Task: estimate the r2SCAN ΔSCF result for the O$_{N}$–Be$_{Ga}$ complex in wurtzite GaN in #186 (charge 0, atom: Be with 3 N at 1.73 Å, part of the defect) (remark: such values missed their lab check, which had only other elements).
Answer: core-level Be 1s binding-energy shift (relative to Be on Ga's site at charge -1) 0.86 eV